PtAu<sub>4</sub> [I4/m, #87], element: Au | PBEsol, harmonic | single-axis r.m.s. vibration amplitude of gold at 298 K calculated with the PBEsol functional 0.086 Å